Simulation summary

Calculations on the gas-phase reaction Pt(MeCp)2 → Pt(MeCp) + MeCp with a collision-limit estimate on PBE0-D3(BJ) (remark: not checked against measurements) yield an upper-bound log10 k(p→∞) at 200 °C, with k in s⁻¹ of -13.6, an upper-bound log10 k(p→∞) at 300 °C, with k in s⁻¹ of -7.5 and an upper-bound log10 k(p→∞) at 400 °C, with k in s⁻¹ of -3.2.
Calculations on the reaction [C4H9S]* + HfCl4 → Cl* + [C4H9S]HfCl3 at a full inhibitor layer of butanethiol (bound by BuSH + OH* → C4H9S* + H2O; 5.2 per nm²), less one molecule per cell, on amorphous InGaZnO4 with 6.9 OH per nm² (1.16 nm² cell, gas at 10 Pa) with transition-state theory on optB88-vdW//r2SCAN+rVV10 (remark: not checked against measurements; from a constrained structure, not a true saddle; in the adsorbed product the ligand only bridges to the surface; one patch of a glass that a learned potential made; the products lie above the transition state; the slab has a lower form; the top may be a constrained point on the way into the layer; with estimated vibrations) yield a log10 of the net rate per site in s⁻¹ at 150 °C, ignoring competing reactions of -2.8, a log10 of the net rate per site in s⁻¹ at 250 °C, ignoring competing reactions of -1.0 and a log10 of the net rate per site in s⁻¹ at 350 °C, ignoring competing reactions of 0.1.
With ωB97M-V//ωB97X-D3(BJ), we obtain for the gas-phase dissociative ionization e⁻ + Hf(NMe2)3(OiPr) → Hf(NMe2)3⁺ + OiPr + 2 e⁻ (remark: not checked against measurements) an Eth (thermochemical, 0 K) of 10.65 eV.
Calculations on the first transition state in the aqueous cleavage of the Si-O bond of Si(OSiH3)2(CH3)-OSiH3 (a cluster model of a low-k organosilicate) by water (helped by H3PO4) (3 further explicit waters, etchant at 1 mol/L, associative path; at this point: Si-O forms and 2 H transfers) with ωB97M-V/SMD//B3LYP-D4 yield a Si(central)–O(leaving) Wiberg index of 0.42, a central Si atomic charge (IAO) of 1.76 e, an IAO partial charge of the leaving oxygen atom of -0.90 e and a Wiberg bond index of the forming Si–O bond of 0.41.
Calculations on the reaction Al(dmap)(CH3)* → Al(dmap)* + CH3* on Ni(111) (dmap: 1-dimethylamino-2-propoxide) with RPBE//rev-vdW-DF2 yield an activation energy from the adsorbed reactant of 0.35 eV.
With LDA, we obtain for the tetragonal polymorph of Hf0.5Zr0.5O2 (P42/nmc) with 12.5% of its cation sites taken by La and 12.5% by Ta (fully relaxed, single Hf12Zr12La4Ta4O64 SQS) (remark: not checked against measurements; the tetragonal cell is distorted, and is tetragonal only on average; the atoms moved further after the cell was relaxed, which leaves some stress) a one third of the trace of the optical dielectric tensor of 5.41.
With B3LYP-D4/C-PCM with no outer waters, we obtain for VOF2(OH)(H2O)⁻ (aq) (distorted trigonal bipyramidal, doublet) a highest harmonic vibrational frequency of 3817 cm⁻¹.
Calculations on a Ga dangling bond (backed by three N) near the interface of SiO2 on the polar faces of GaN (0.7 Å into the GaN from interface 1, the Ga face, (0001), of GaN against SiO2, total charge 0, reaction: among the atoms of Ga• + HF, a step that breaks Ga-O, Ga-F, Ga-O and O-H and forms Ga-F and H-H) with r2SCAN+rVV10 (remark: one path at one site in one model; a more direct path may be much lower; may include a change elsewhere in the stack; more than one step, with one saddle converged; not checked against measurements) yield a backward barrier of 0.87 eV.
Calculations on W-doped polar orthorhombic (Pca2_1) HfO2 with W on 6.25% of the cation sites and compensating vacancies on 3.12% of the cation sites (fully relaxed, single Hf29W2O64 SQS) with PBEsol (remark: not checked against measurements) yield a unit-cell dimension a of 5.231 angstrom, a b of 4.999 angstrom and a cell length c of 5.031 angstrom.
Calculations on one Xe atom in p-OSG (SiCOH) with 2 CH3 per 3 Si (cell composition Si27C18O45H54) (at the bottleneck of one simulation cell, centered 2.54 Å from the nearest atom of the unperturbed glass, shortest guest–host contact Xe···H 2.84 Å) with transition-state theory on r2SCAN+rVV10 (remark: not checked against measurements; the glass is a bond-switching model; uncertain by an order of magnitude or more; a real film may be far more permeable) yield a cell-specific log10 permeability (mol/(m s Pa), dilute gas, T = 25 °C) of -12.8, a cell-specific log10 permeability (mol/(m s Pa), dilute gas, T = 200 °C) of -13.1 and a cell-specific log10 permeability (mol/(m s Pa), dilute gas, T = 400 °C) of -13.2.
Calculations on cobalt at an interstitial site in zinc oxide (ZnO) with r2SCAN yield a cobalt Bader net charge at a total defect charge of +3 of 1.46 e, a cobalt Bader net charge at a total defect charge of +2 of 1.21 e and a cobalt Bader net charge at a total defect charge of +1 of 0.70 e.
With r2SCAN-D4//ωB97X-D3(BJ), we obtain for H⁺ fragment ion production via e⁻ + ZnHI → ZnI + H⁺ + 2e⁻ in the gas phase (remark: not checked against measurements) an Eth (thermochemical, 0 K) of 16.79 eV.
With PBEsol, we obtain for Zr on Ga's site next to a vacancy of Ga in wurtzite GaN (P63mc) (in the lowest form on its migration path) (remark: a rival form or path lies close; not checked against measurements) a minimum principal component of the elastic dipole tensor, charge state -2, Fermi level at the valence band maximum (positive for expansion) of 0.2 eV, an intermediate principal component of the defect elastic dipole in charge state -2, Fermi energy at the valence-band maximum, positive for a defect that expands the host of 11.1 eV and a maximum principal elastic dipole, charge -2, EF − E_VBM = 0 (positive for expansion) of 12.5 eV.
With B2GP-PLYP-D3(BJ)//ωB97X-D3(BJ), we obtain for the gas-phase dissociative ionization e⁻ + SiMe3(CH2Ph) → SiMe2(CH2Ph) + CH3⁺ + 2 e⁻ (remark: not checked against measurements) an Eth (thermochemical, 0 K) of 13.61 eV.
With r2SCAN+rVV10, we obtain for vacancy-compensated Ba-doped Pca2₁ ZrO2, Ba on 3.12% of cation sites and vacancies on 1.56% of O sites ((001) layer under equibiaxial strain of +3%, one Zr31BaO63 special quasi-random cell, domain-wall-free switching with interchange of spacer and polar sublayers) a mean anion displacement between the two polarization states, relative to the cations of 0.430 angstrom and an anion effective charge Z_eff averaged over its displacement of -1.83 e.
Calculations on diffusion of carbon-site oxygen via carbon vacancies in 4H-silicon carbide (path: the lowest for long-range travel within one plane, charge +2) with PBEsol (remark: a rival form or path lies close; not checked against measurements) yield a minimum eigenvalue of ΔPij = Pij(saddle) − ⟨Pij(ground state)⟩, averaged over orientations, P being the elastic dipole tensor (positive for expansion) of -19.7 eV, an intermediate principal value of the saddle-point elastic dipole tensor relative to the orientation-averaged ground state (positive = expansive) of -4.1 eV and a maximum eigenvalue of the elastic dipole difference P_saddle − ⟨Pgs⟩, with ⟨ ⟩ the average over orientations (positive = expansive) of 29.1 eV.
With ωB97M(2)//PBE0-D3(BJ), we obtain for the gas-phase reaction Ti(OMe)4 + H2 → TiH(OMe)3 + MeOH (remark: not checked against measurements) an enthalpy of reaction at 298 K of 136.7 kJ mol⁻¹.
With optB88-vdW//rev-vdW-DF2, we obtain for SiF(CH3)2* → Si(CH3)2* + F* on W(110) (remark: the same calculation in rev-vdW-DF2 missed its lab check) an activation energy from the adsorbed reactant of 0.47 eV.
Calculations on Ti_5 on clean ZrN(100) (putative global minimum, unreacted with the surface) with r2SCAN+rVV10 (remark: this method missed its lab check) yield a −E_form per atom of the adsorbed cluster, relative to isolated adatoms (positive = stable) of 0.96 eV, an adatom detachment energy (one atom, final state an isolated adatom) of 0.87 eV, an E_form per atom (vs. bulk metal) of 0.76 eV, an average energy per atom needed to remove all atoms of the cluster from the surface to vacuum as free atoms of 4.12 eV and a fragmentation energy into adsorbed clusters of 3 and 2 atoms of 1.77 eV.
Calculations on a Ge vacancy near the heterointerface of Si0.5Ge0.5 coherently grown on Si(001) (7.8 Å into the Si0.5Ge0.5 from interface 1, at a site bonded to 2 Ge + 2 Si, Fermi level at the VBM of Si0.5Ge0.5, against Ge) with r2SCAN (remark: one site in one model; a nearby site is lower; a lower state of another sort isn't counted; not checked against measurements) yield a formation energy (q = 0) of 3.07 eV and a formation energy (q = -1) of 3.21 eV.
With rev-vdW-DF2, we obtain for the reaction Ru(dmbd)(CO)3* → Ru(dmbd)(CO)2* + CO* on Ru(10-11) (dmbd: 2,3-dimethylbutadiene) (remark: it probably has a faster way to split) a Ru-C separation at the saddle point for the dissociating bond of 2.38 angstrom, a transition-state imaginary-mode wavenumber with immobile slab atoms, sign dropped of 65 cm⁻¹, a q_ads(TS), net Bader charge of -1.11 e and a zero-point energy correction to the forward activation energy of -0.01 eV.
Calculations on gaseous Ti(NCO)(OMe)3 (name: (isocyanato)trimethoxotitanium) with binary-encounter-Bethe (BEB) theory on Hartree-Fock orbitals with an ωB97M-V threshold (remark: not checked against measurements; Hartree-Fock's electronic state may differ from DFT's) yield a total electron-impact ionization cross section at 70 eV of 19.1 Å², a total electron-impact ionization cross section at 100 eV of 19.4 Å², a total electron-impact ionization cross section at 200 eV of 16.4 Å², a total electron-impact ionization cross section at 500 eV of 10.1 Å² and a total electron-impact ionization cross section at 1000 eV of 6.25 Å².
Calculations on AlMe2Cl adsorbed on bare bixbyite Y2O3(111) (molecular adsorption, coverage 0.52 nm⁻²) with ωB97M-V//r2SCAN+rVV10 (remark: not checked against measurements; partly dissociated, with a bond stretched by over 18%; counts from the monomer, though the vapour can be largely dimers) yield an adsorption energy E_ads (negative = exothermic) of -3.75 eV.
With r2SCAN, we obtain for the Ta-terminated rock-salt TaN(111) / L12 Al3Sc(111) junction (listed from the bottom up, matched at 13:4 surface cells, strained by up to 1.6%, each crystal's close-packed rows turned from the last one's by 14°) (remark: an idealized interface) an interlayer spacing (between the lower TaN and the upper Al3Sc) of 2.42 Å, a closest contact between nitrogen in the TaN below and aluminum in the Al3Sc above of 3.54 angstrom, a closest contact between nitrogen in the TaN below and scandium in the Al3Sc above of 3.77 angstrom, a closest contact between tantalum in the TaN below and aluminum in the Al3Sc above of 2.68 angstrom and a closest contact between tantalum in the TaN below and scandium in the Al3Sc above of 2.85 angstrom.